Calculated properties

We ran DFT (PBE) on HfZrTaNb2N5 (Imm2) (+1.2% shear strain between [001] and [100]) and found that its DOS within ~0.2 eV of E_F is 0.390 states/eV per atom, its strain energy per atom is 0.998 meV/atom and its shear stress is 2.394 GPa.